r²SCAN gives IrPtB (100) (Fdd2, No. 43) a surface energy per unit area of 2.13 J m-2.
r²SCAN predicts that Sr₃Pd₂P₃ (0001) (P6̄2m, No. 189) has a surface energy per unit area of 0.97 J m-2.
r²SCAN gives kesterite Ag₂ZnSnTe₄ (110) (remark: may be polar) a surface energy per unit area of 0.35 J m-2.
r²SCAN predicts that Nb₅Cu₄Si₄ (321) (I4/m, No. 87) has a surface energy per unit area of 2.33 J m-2.